Simulation summary

BaIn2Te4 (barium indium telluride) (Cccm), substitutional P on the Te site (site 1 of 2), 1 in 16 by HSE06 hybrid DFT → lattice constant a 7.195 Å, lattice constant b 12.12 Å, lattice constant c 12.32 Å, mean distance from the doped site to its 2 nearest neighbours 2.564 Å, change in volume per atom -1.183 %